Sr2Au4Ge3As (#115), point defect V_Ge (q = 0) (4-fold site), 30-atom cell, from the pure elements / DFT-r2SCAN / ΔEf -0.07 eV
Ta2WMoN4 (#10), point defect V_Ta (q = 0) (site 2 of 2), 32-atom cell, from the pure elements / DFT-PBEsol / ΔEf 2.26 eV
BaAgIn6 (P4/mmm), neutral Ba-on-In antisite (next to 2 Ag and 3 In), 32-atom cell, from the pure elements / PET-OMat-S (machine-learned potential) / ΔEf 0.47 eV
Ag2Cu3Al8 (#65), point defect Ag_Cu (q = 0) (14-fold site), 26-atom cell, from the pure elements / DFT-HSE06 (remark: doubtful: it includes the strain energy of another functional's geometry) / ΔEf 0.81 eV
CsLiSeO4 (#216), point defect V_Se (q = 0), 56-atom cell, from the pure elements / DFT-PBEsol (remark: doubtful: the cell's symmetry or starting geometry may have kept it from a lower structure) / ΔEf 11.23 eV
MnFe9Co2 (#123), point defect Mn_Fe (q = 0) (site 4 of 4), 24-atom cell, from the pure elements / SevenNet-0 (machine-learned potential) / ΔEf 0.10 eV
V3Mo (Fm-3m), neutral V vacancy (next to 4 Mo and 4 V), 32-atom cell, V-rich / PET-OMAD-S (machine-learned potential) / ΔEf 2.84 eV
TiV5Sb2 (#115), neutral antisite vanadium on the Ti sublattice, 32-atom cell, from the pure elements / DFT-HSE06 (remark: doubtful: it includes the strain energy of another functional's geometry) / ΔEf -0.01 eV
SrNiH6 (#166), point defect H_i (q = 0), 32-atom cell, from the pure elements / PET-OMat-S (machine-learned potential) / ΔEf 0.84 eV
AgHg2InSe4 (#121), point defect V_In (q = 0), 32-atom cell, from the pure elements / DFT (LDA) (remark: doubtful: it includes the strain energy of another functional's geometry) / ΔEf 3.58 eV
Na3Ba3PBi2 (P31m), neutral Na-on-Ba antisite, 27-atom cell, from the pure elements / DFT-r2SCAN / ΔEf 1.98 eV
Mg3Y3PdCuAl (#143), point defect Pd_Mg (q = 0), 27-atom cell, from the pure elements / PET-MAD-S 1.6 (machine-learned potential) / ΔEf -0.84 eV
TiSn2PtSe8 (#10), point defect Pt_Se (q = 0) (next to 2 Sn and 1 Ti), 24-atom cell, from the pure elements / r2SCAN+rVV10 / ΔEf 1.06 eV
TiCrIr6 (#123), point defect Cr_Ti (q = 0), 32-atom cell, from the pure elements / PET-OMat-S (machine-learned potential) / ΔEf 2.14 eV
TlGeI3 (#62), point defect V_Tl (q = 0), 40-atom cell, from the pure elements / DFT (LDA) (remark: doubtful: it includes the strain energy of another functional's geometry) / ΔEf 1.69 eV
YW4O12 (#139), point defect H_i (q = 0), 34-atom cell, from the pure elements / DFT-HSE06 (remark: doubtful: it includes the strain energy of another functional's geometry) / ΔEf 3.74 eV
CaIr2In7 (#139), point defect V_Ir (q = 0), 30-atom cell, from the pure elements / vdW-DF3-opt2 (remark: doubtful: it includes the strain energy of another functional's geometry) / ΔEf 0.55 eV
InGa3Al2N6 (#21), point defect H_i (q = 0), 24-atom cell, from the pure elements / DFT-r2SCAN / ΔEf 3.07 eV
HfNbN2 (#57), point defect Hf_Nb (q = 0), 32-atom cell, from the pure elements / DFT-r2SCAN / ΔEf -1.06 eV
Zr3Rh2AuAl3 (#189), point defect Au_Zr (q = 0), 27-atom cell, from the pure elements / DFT-r2SCAN / ΔEf 1.82 eV
Ga4AsSb3 (#115), point defect Sb_As (q = 0), 32-atom cell, from the pure elements / DFT-PBEsol / ΔEf 0.24 eV
Ta2Ir2AlSb (#43), point defect V_Al (q = 0), 24-atom cell, from the pure elements / PET-MAD-S 1.6 (machine-learned potential) / ΔEf 4.04 eV
In3Al4As7 (#8), point defect V_As (q = 0) (site 4 of 7), 42-atom cell, from the pure elements / DFT (LDA) (remark: doubtful: it includes the strain energy of another functional's geometry) / ΔEf 3.70 eV
AgAlO2 (I-42d), neutral Ag interstitial, 32-atom cell, from the pure elements / TM (remark: doubtful: it includes the strain energy of another functional's geometry) / ΔEf 3.12 eV
YAuIn (#157), point defect Au_In (q = 0), 27-atom cell, from the pure elements / r2SCAN+SOC (remark: doubtful: it includes the strain energy of another functional's geometry) / ΔEf 0.06 eV
La2Rh3Al (#166), point defect Rh_La (q = 0), 24-atom cell, from the pure elements / vdW-DF-cx (remark: doubtful: it includes the strain energy of another functional's geometry) / ΔEf 2.29 eV
Sc6ZrS8 (#225), point defect S_i (q = 0), 30-atom cell, from the pure elements / PET-OMat-S (machine-learned potential) / ΔEf 2.27 eV
Hf4S5Te3 (#6), point defect V_Hf (q = 0) (site 4 of 4), 24-atom cell, from the pure elements / r2SCAN+D3(BJ) / ΔEf 5.28 eV
Ba2SnBiO6 (#225), point defect Sn_Bi (q = 0), 40-atom cell, from the pure elements / DFT-PBEsol / ΔEf -2.03 eV
NaBa3IrO6 (#167), point defect V_Ba (q = 0), 44-atom cell, from the pure elements / vdW-DF2 (remark: doubtful: it includes the strain energy of another functional's geometry) / ΔEf 6.11 eV
NiCo2Te4 (#141), point defect Ni_Co (q = 0), 28-atom cell, from the pure elements / AM05 (remark: doubtful: it includes the strain energy of another functional's geometry) / ΔEf -0.01 eV
Pd6InSb (#123), point defect V_Sb (q = 0), 32-atom cell, from the pure elements / r2SCAN+SOC (remark: doubtful: it includes the strain energy of another functional's geometry) / ΔEf 3.34 eV